{"formula": "RbAuI3", "sg": "C2/m, #12", "case": "electrons", "xc": "HSE06 + SOC", "Seebeck coefficient at 300 K (doping 1e+18 per cm³) [μV/K]": -469, "Seebeck coefficient at 300 K (doping 1e+19 per cm³) [μV/K]": -271, "Seebeck coefficient at 300 K (doping 1e+20 per cm³) [μV/K]": -83, "Seebeck coefficient at 300 K (doping 1e+21 per cm³) [μV/K]": -21}
{"formula": "β-yttrium fluorosulfide", "case": "electrons", "xc": "r2SCAN + SOC", "Seebeck coefficient at 300 K (doping 1e+18 per cm³) [μV/K]": -565, "Seebeck coefficient at 300 K (doping 1e+19 per cm³) [μV/K]": -368, "Seebeck coefficient at 300 K (doping 1e+20 per cm³) [μV/K]": -180, "Seebeck coefficient at 300 K (doping 1e+21 per cm³) [μV/K]": -55}
{"formula": "α-cristobalite germania", "case": "holes", "xc": "HSE06 + SOC", "Seebeck coefficient at 300 K (doping 1e+18 per cm³) [μV/K]": 635, "Seebeck coefficient at 300 K (doping 1e+19 per cm³) [μV/K]": 438, "Seebeck coefficient at 300 K (doping 1e+20 per cm³) [μV/K]": 248, "Seebeck coefficient at 300 K (doping 1e+21 per cm³) [μV/K]": 117}
{"formula": "BaBiVO5", "sg": "P-1, #2", "case": "holes", "xc": "HSE06 + SOC", "Seebeck coefficient at 300 K (doping 1e+18 per cm³) [μV/K]": 611, "Seebeck coefficient at 300 K (doping 1e+19 per cm³) [μV/K]": 413, "Seebeck coefficient at 300 K (doping 1e+20 per cm³) [μV/K]": 223, "Seebeck coefficient at 300 K (doping 1e+21 per cm³) [μV/K]": 79}
{"formula": "Li2PbO3", "sg": "C2/c", "case": "holes", "xc": "r2SCAN + SOC", "Seebeck coefficient at 300 K (doping 1e+18 per cm³) [μV/K]": 795, "Seebeck coefficient at 300 K (doping 1e+19 per cm³) [μV/K]": 597, "Seebeck coefficient at 300 K (doping 1e+20 per cm³) [μV/K]": 399, "Seebeck coefficient at 300 K (doping 1e+21 per cm³) [μV/K]": 205}
{"formula": "ZnInGaTe2Se2", "sg": "C2", "case": "electrons", "xc": "HSE06 + SOC", "Seebeck coefficient at 300 K (doping 1e+18 per cm³) [μV/K]": -349, "Seebeck coefficient at 300 K (doping 1e+19 per cm³) [μV/K]": -166, "Seebeck coefficient at 300 K (doping 1e+20 per cm³) [μV/K]": -49}
{"formula": "Na4SiO4", "sg": "P-1", "case": "holes", "xc": "r2SCAN + SOC", "remark": "The holes are so heavy that they may hop rather than move in bands, which the calculation assumes", "Seebeck coefficient at 300 K (doping 1e+18 per cm³) [μV/K]": 796, "Seebeck coefficient at 300 K (doping 1e+19 per cm³) [μV/K]": 598, "Seebeck coefficient at 300 K (doping 1e+20 per cm³) [μV/K]": 400, "Seebeck coefficient at 300 K (doping 1e+21 per cm³) [μV/K]": 208}
{"formula": "MoSeS", "sg": "P-3m1", "case": "electrons", "xc": "HSE06 + SOC", "Seebeck coefficient at 300 K (doping 1e+18 per cm³) [μV/K]": -647, "Seebeck coefficient at 300 K (doping 1e+19 per cm³) [μV/K]": -449, "Seebeck coefficient at 300 K (doping 1e+20 per cm³) [μV/K]": -257, "Seebeck coefficient at 300 K (doping 1e+21 per cm³) [μV/K]": -93}
{"formula": "Sr2Zn3O5", "sg": "Immm, #71", "case": "electrons", "xc": "r2SCAN + SOC", "remark": "The undoped crystal's own electrons and holes change the coefficient by 10 μV/K or more up to 10¹⁸ per cm³ at 900 K, and the second set's often at heavier doping and lower temperature too. Those values hang on the gap, and on giving electrons and holes the same relaxation time. r2SCAN usually makes a gap too narrow. HSE06 gives these bands a gap of 2.01 eV", "Seebeck coefficient at 300 K (doping 1e+18 per cm³) [μV/K]": -352, "Seebeck coefficient at 300 K (doping 1e+19 per cm³) [μV/K]": -167, "Seebeck coefficient at 300 K (doping 1e+20 per cm³) [μV/K]": -48}
{"formula": "BeCdGe2P4", "sg": "I-4, #82", "case": "holes", "xc": "r2SCAN + SOC", "Seebeck coefficient at 300 K (doping 1e+18 per cm³) [μV/K]": 466, "Seebeck coefficient at 300 K (doping 1e+19 per cm³) [μV/K]": 277, "Seebeck coefficient at 300 K (doping 1e+20 per cm³) [μV/K]": 124, "Seebeck coefficient at 300 K (doping 1e+21 per cm³) [μV/K]": 51}
{"formula": "Cu2HgSiSe4", "sg": "I-42m, #121", "case": "electrons", "xc": "HSE06 + SOC", "Seebeck coefficient at 300 K (doping 1e+18 per cm³) [μV/K]": -222, "Seebeck coefficient at 300 K (doping 1e+19 per cm³) [μV/K]": -77, "Seebeck coefficient at 300 K (doping 1e+20 per cm³) [μV/K]": -38}
{"formula": "sulphotsumoite (Bi3Te2S)", "case": "holes", "xc": "HSE06 + SOC", "Seebeck coefficient at 300 K (doping 1e+18 per cm³) [μV/K]": 79, "Seebeck coefficient at 300 K (doping 1e+19 per cm³) [μV/K]": 102, "Seebeck coefficient at 300 K (doping 1e+20 per cm³) [μV/K]": 107, "Seebeck coefficient at 300 K (doping 1e+21 per cm³) [μV/K]": 4}
{"formula": "tetragonal inverse spinel zinc germanate", "case": "electrons", "xc": "r2SCAN + SOC", "Seebeck coefficient at 300 K (doping 1e+18 per cm³) [μV/K]": -323, "Seebeck coefficient at 300 K (doping 1e+19 per cm³) [μV/K]": -144, "Seebeck coefficient at 300 K (doping 1e+20 per cm³) [μV/K]": -39}
{"formula": "Sr3Ca3SnS8", "sg": "R-3m, #166", "case": "electrons", "xc": "r2SCAN + SOC", "Seebeck coefficient at 300 K (doping 1e+18 per cm³) [μV/K]": -371, "Seebeck coefficient at 300 K (doping 1e+19 per cm³) [μV/K]": -184, "Seebeck coefficient at 300 K (doping 1e+20 per cm³) [μV/K]": -56}
{"formula": "MgMoO4·H2O", "sg": "P-1, #2", "case": "holes", "xc": "HSE06 + SOC", "remark": "The holes are so heavy that they may hop rather than move in bands, which the calculation assumes", "Seebeck coefficient at 300 K (doping 1e+18 per cm³) [μV/K]": 791, "Seebeck coefficient at 300 K (doping 1e+19 per cm³) [μV/K]": 593, "Seebeck coefficient at 300 K (doping 1e+20 per cm³) [μV/K]": 394, "Seebeck coefficient at 300 K (doping 1e+21 per cm³) [μV/K]": 198}
{"formula": "LaSnSbO6", "sg": "P312", "case": "electrons", "xc": "r2SCAN + SOC", "Seebeck coefficient at 300 K (doping 1e+18 per cm³) [μV/K]": -395, "Seebeck coefficient at 300 K (doping 1e+19 per cm³) [μV/K]": -205, "Seebeck coefficient at 300 K (doping 1e+20 per cm³) [μV/K]": -65}